Formula; Space group; Method; Formation energy from the elements [eV per atom]
Nb6GaC4; Cmcm; r²SCAN; -0.64
cubic Tc2Ti2SrBa3O12; Pn-3m; r²SCAN; -2.92
orthorhombic Ni2CoGe2; Pmma; r²SCAN; -0.19
triclinic TiGaBa3N4; P1; r²SCAN; -1.07